Compound & Space group & Method & Remark & Result \\
\hline
tetragonal BaAgGa$_3$ & No. 107 & MACE-MPA-0 (machine-learned potential) & - & wavenumber of the lowest-lying optical phonon at the Brillouin zone centre (negative if imaginary) 59.44 cm^-1 \\
orthorhombic Sc$_3$VO$_4$Cl$_4$ & No. 42 & MACE-MPA-0+D3(BJ) (machine-learned potential) & - & wavenumber of the lowest-lying optical phonon at the Brillouin zone centre (negative if imaginary) 76.97 cm^-1 \\
monoclinic PtAlF$_6$ & No. 12 & rVV10 & - & wavenumber of the lowest-lying optical phonon at the Brillouin zone centre (negative if imaginary) 79.51 cm^-1 \\
hexagonal ScPdGa & No. 187 & PBEsol & - & wavenumber of the lowest-lying optical phonon at the Brillouin zone centre (negative if imaginary) 100.7 cm^-1; ab-plane electron-phonon resistivity at 300 K 57.77 micro-ohm cm; 300 K lattice-scattering resistivity along c 39.86 micro-ohm cm; λ$_e$-ph 0.782; electronic MFP λ$_e$ (T = 300 K) 2.761 nm \\
anatase (TiO$_2$) & - & r²SCAN+D3(BJ)-ATM & doubtful: the differences between the cells may be largely numerical noise or rounding & wavenumber of the lowest-lying optical phonon at the Brillouin zone centre (negative if imaginary) 142.0 cm^-1 \\
BaSrSb2O4Cl2 & Amm2 & r2SCAN & - & wavenumber of the lowest-lying optical phonon at the Brillouin zone centre (negative if imaginary) 92.11 cm^-1 \\
hexagonal LiVI$_3$ & No. 194 & HSE06 & not the ground state & wavenumber of the lowest-lying optical phonon at the Brillouin zone centre (negative if imaginary) -181.1 cm^-1 \\
trigonal CdP$_2$O$_6$ & No. 162 & PBEsol & - & wavenumber of the lowest-lying optical phonon at the Brillouin zone centre (negative if imaginary) 140.7 cm^-1; direction-averaged optical dielectric constant 3.605; polarization-averaged long-wavelength refractive index 1.899; Δn (n$_e$ − n$_o$) -0.045 \\